First-principles data

Within DFT-r2SCAN, ThCd2(11-20) (space group P6/mmm, No. 191) (7.5 Å thick) is found to have a density of states within about 0.2 eV of the Fermi level of 1.108 states/eV per atom.

Ag2ZnSiO4 (space group Pc, No. 7) was studied in HSE06@PBE, where its calculated band gap equals 2.14 eV.

Within DFT (LDA), CrMnAs2(010) (space group Pmc2_1, No. 26) (18.2 Å thick) is found to have a density of states within about 0.2 eV of the Fermi level of 0.675 states/eV per atom, a spin polarisation near the Fermi level of -14.45 % and a largest spin moment on one atom of 3.263 μB.

Within SCAN, wurtzite AlSb(10-10) (space group P6_3mc, No. 186) (15.1 Å thick) is found to have an ionization potential of 5.01 eV. In the lab, AlSb (phase not stated) shows an ionisation energy of 5.22 eV (photothreshold).

In substituting for Ag in B11 ZrAg (space group P4/nmm) (1 in 16) was studied in DFT-r2SCAN (remark: doubtful), where its substitution energy equals -0.06 eV.

Within r²SCAN+D3(BJ), chromium at the molybdenum position (site 2 of 2) in ordered W0.25Mo0.75S2 (space group Cm, No. 8) (1/6 substitution) is found to have a lattice constant a of 6.311 Å, a lattice constant b of 24.61 Å, a lattice constant c of 3.156 Å, a mean distance from the doped site to its 6 nearest neighbours of 2.327 Å and a change in volume per atom of -1.115 %.

ThCr2Si2-type BaPd2As2(100) (4.5 Å thick) was studied in DFT-PBEsol, where its work function equals 3.46 eV.

ScSbSeTe2 (space group R3m, No. 160) was studied in optB88-vdW, where its density of states within about 0.4 eV of the Fermi level equals 0.056 states/eV per atom.